Computed values

- AlB4N5 (I-4, #82), +1.5% uniaxial strain along [001]: DFT-HSE06 calculated min. direct gap 5.949 eV, directional harmonic mean hole mass ⟨1/mh*⟩⁻¹ 0.579 m0, strain energy per atom 2.518 meV/atom, uniaxial normal stress (compression negative) 8.405 GPa
- Fe5Ni7 (Cmmm, #65): DFT-PBEsol calculated band gap 0.0 eV
- Hf2CAs (P6_3/mmc, #194), +2% biaxial strain in the (0001) plane, other dimensions held: HISS calculated band gap 0.0 eV
- BaNiC2O6 (R-3m, #166): MACE-MPA-0 (machine-learned potential) (remark: not the ground state; without LO-TO splitting) highest optical phonon frequency at Γ 1389 cm-1
- CaLuSeS (P4mm, #99): SevenNet-0 (machine-learned potential) minimum optical phonon frequency ω_min at the Γ point (imaginary modes negative) 45.02 cm-1
- trirutile magnesium ditantalate, -4.5% biaxial strain in the (001) plane: DFT-r2SCAN directional harmonic mean hole mass ⟨1/mh*⟩⁻¹ 1.750 m0, strain energy per atom 54.66 meV/atom, half-trace of the in-plane stress tensor (compression negative) -17.74 GPa
- C7H8N4S (P2_1, #4), at 1 GPa: HSE06+D3 a-axis length 4.196 Å, unit cell dimension b 5.337 Å, c-axis length 16.94 Å, mass per unit volume 1.579 g/cc, nearest-neighbor distance averaged over all atoms 1.187 Å, distance from nitrogen to the closest atom in its first coordination shell 1.025 Å
- chromium ditelluride (Pnnm, #58), -1% biaxial strain in the (001) plane: DFT-PBEsol (remark: not the ground state) DOS within ~0.2 eV of EF 0.524 states/eV per atom, maximum local spin moment 2.292 μB, strain energy per atom 2.414 meV/atom, half-trace of the in-plane stress tensor (compression negative) -1.604 GPa